stannite Cu2HgSiTe4 (I-42m, no. 121), substitutional B impurity at the Si site (B_Si), 1/4 substitution by PET-OMAD-S (machine-learned potential) -> substitution energy E_sub 0.9 eV
Cd3HgSe4 (P3m1), Ga substituting for Cd (site 1 of 3), 1 in 12 by DFT-PBEsol -> substitution energy E_sub 0.5 eV
SrMgSe2 (R-3m, no. 166), substitutional Ag impurity at the Sr site (Ag_Sr), in-plane biaxial strain of -1.5%, (0001) orientation (pseudocubic {111}), 1-in-7 substitution by PBE+D3 (remark: doubtful: it includes the strain energy of another functional's geometry) -> substitution energy E_sub 4.1 eV
Sn3Si7 (R3m), Bi substituting for Sn (site 2 of 3), 1 in 12 by DFT-PBEsol -> substitution energy E_sub 1.0 eV